{"compound": "orthorhombic Ag5In2Sn", "space_group": "Pmmm, no. 47", "system": "neutral silver vacancy (site 3 of 4), 32-atom simulation cell", "method": "DFT-r2SCAN", "remark": "doubtful: the k-mesh, or the interpolation on it, may be too coarse", "density of states within about 0.4 eV of the Fermi level [states/eV per atom]": 0.317}